Computed values

[HSE06] alpha-quartz GeO2 in P3121, Gd on Ge's site: nearest-neighbour Gd–O distance, charge state -1 = 2.14 Å, gadolinium displacement from the lattice site in the -1 charge state = 0.27 Å